First-principles data

Task: estimate the r2SCAN+rVV10 result for the (1 1 0) surface of Th3PaC4 in P4/mmm, tetragonal.
Answer: E_vac − EF 2.43 eV

Task: estimate the r2SCAN+rVV10 result for the (0 0 1) surface of AgCoTe4 in P2_1/c, monoclinic.
Answer: E_vac − EF 4.86 eV